DFT results

r2SCAN+rVV10 run on hexagonal WS2(0001) on rhombohedral SrNiF6(11-20) finished: work of separation = 0.370 J/m², shortest distance across = 2.83 Å, interface dipole = -2.17 eV
r2SCAN+rVV10 run on P63/mmc PdTe(0001) on P63/mmc Ru(0001) finished: work of separation = 2.52 J/m², shortest distance across = 2.57 Å, contact potential = -0.251 eV
r2SCAN+rVV10 run on tetragonal Ta5Si3(110) on hexagonal Cd(10-11) finished: work of separation = 2.81 J/m², shortest distance across = 2.55 Å, contact potential = 0.211 eV
r2SCAN+rVV10 run on Fm-3m LiCl(100) on F-43m ZnS(100) finished: work of separation = 0.304 J/m², shortest distance across = 2.50 Å, interface dipole = -1.15 eV
r2SCAN+rVV10 run on cubic Cu3TaSe4(110) on monoclinic Cu2GeSe3(010) finished: work of separation = 0.645 J/m², shortest distance across = 2.29 Å, interface dipole = -0.0909 eV
r2SCAN+rVV10 run on body-centered tetragonal In(001) on C40 NbGe2(10-10) finished: work of separation = 1.80 J/m², shortest distance across = 2.86 Å, contact potential = 0.266 eV
r2SCAN+rVV10 run on monoclinic Sc2Si2O7(010) on tetragonal TlInTe2(110) finished: work of separation = 0.485 J/m², shortest distance across = 2.53 Å, interface dipole = -0.179 eV
r2SCAN+rVV10 run on hcp Tl(10-10) on zircon-type HfSiO4(100) (remark: this method failed a lab check: work of separation) finished: work of separation = 0.494 J/m²
r2SCAN+rVV10 run on orthorhombic antiperovskite Sr3SiO(010) on cubic BaS(100) finished: work of separation = 0.732 J/m², shortest distance across = 2.54 Å, interface dipole = 0.216 eV
r2SCAN+rVV10 run on tetragonal Bi2OS2(001) on cubic GaAs(100) finished: work of separation = 0.561 J/m², shortest distance across = 2.79 Å, interface dipole = -0.675 eV
r2SCAN+rVV10 run on α-GaGeTe(0001) on hexagonal Mg3BN3(10-10) finished: work of separation = 0.369 J/m², shortest distance across = 2.76 Å, interface dipole = 0.448 eV
r2SCAN+rVV10 run on P4/mmm FePt(100) on Cmcm NaAlF4(010) (remark: this method failed a lab check: work of separation) finished: work of separation = 0.588 J/m²
r2SCAN+rVV10 run on cubic SrO(100) on tetragonal Zn3P2(001) finished: work of separation = 0.807 J/m², shortest distance across = 2.02 Å, interface dipole = -1.84 eV
r2SCAN+rVV10 run on P63/mmc Tl(0001) on Fm-3m ScS(100) finished: work of separation = 0.731 J/m², shortest distance across = 3.14 Å, contact potential = 0.837 eV
r2SCAN+rVV10 run on rhombohedral Bi2Se3(0001) on cubic InP(111)B finished: work of separation = 0.275 J/m², shortest distance across = 3.58 Å, interface dipole = -0.0861 eV
r2SCAN+rVV10 run on orthorhombic P2O5(100) on chalcopyrite AgGaTe2(110) finished: work of separation = 0.129 J/m², shortest distance across = 3.07 Å, interface dipole = -0.0247 eV
r2SCAN+rVV10 run on cubic RbBr(110) on orthorhombic InS(100) finished: work of separation = 0.101 J/m², shortest distance across = 3.28 Å, interface dipole = -0.274 eV
r2SCAN+rVV10 run on hexagonal ZnO(0001)A on hexagonal MoSe2(0001) finished: work of separation = 0.566 J/m², shortest distance across = 2.73 Å, interface dipole = 0.510 eV
r2SCAN+rVV10 run on paraelectric BaAl2O4(0001) on trigonal Ge2As2Te5(0001) finished: work of separation = 0.363 J/m², shortest distance across = 2.93 Å, interface dipole = 0.726 eV
r2SCAN+rVV10 run on R-3m LaCuO2(11-20) on Cmcm TlI(001), fit 2 finished: work of separation = 0.646 J/m², shortest distance across = 2.49 Å, interface dipole = -1.09 eV
r2SCAN+rVV10 run on orthorhombic PtO2(100) on rhombohedral BaTiO3(11-20) finished: work of separation = 1.84 J/m², shortest distance across = 1.98 Å, interface dipole = 2.00 eV
r2SCAN+rVV10 run on Cmcm SrSn(010) on Fm-3m MgO(100) (remark: this method failed a lab check: work of separation) finished: work of separation = 0.465 J/m²
r2SCAN+rVV10 run on Ccce AuSn4(010) on Fm-3m TiC(100) finished: work of separation = 1.57 J/m², shortest distance across = 2.15 Å, contact potential = -0.250 eV
r2SCAN+rVV10 run on orthorhombic Sr2PdO3(001) on cubic Ge(111) finished: work of separation = 1.03 J/m², shortest distance across = 1.86 Å, interface dipole = -2.49 eV